Calculated properties

compound	symmetry	functional	remark	top zone-centre optical mode [cm-1]
CuIn4	P4/nbm	r2SCAN meta-GGA	doubtful; without LO-TO splitting	179
MoCo8	I4/mmm	r2SCAN meta-GGA	doubtful; without LO-TO splitting	274
KSnFI2	P21/m	SevenNet-0+D3(BJ) (machine-learned potential)	doubtful: it relaxed to a cell whose proportions differ from the given one's by over 8%; without LO-TO splitting	350
Sc2Cr2CSi2	C2/m	SevenNet-0 (machine-learned potential)	without LO-TO splitting	926